transition-state theory on optB88-vdW//r²SCAN+rVV10 run on methylated amorphous SiO2 (a model of SiOCH), with 2.8 Si-CH3 and 1.4 OH per nm², reaction O-H* + RuCpEt(CO)2 → O-RuEt(CO)2* + CpH (RuCpEt(CO)2 = dicarbonyl(cyclopentadienyl)(ethyl)ruthenium), 1.45 nm² cell, gas at 10 Pa (remark: not checked against measurements; one patch of a glass that a learned potential made; the slab may have a lower form) finished: Ea,des of the gaseous product at 250 °C (Arrhenius) = 0.96 eV, common logarithm of k_des in s⁻¹ for the volatile product at 250 °C = 8.3